First-principles data

compound & space group & theory & remark & heat of formation [eV per atom] \\
\hline
Hg$_3$Te$_4$Tl$_2$ & C2/c, no. 15 & DFT (r2SCAN) & - & -0.26 \\
AsSeI & P21/c & HSE06, corrected for spin-orbit coupling & it relaxed far from the starting structure & -0.18 \\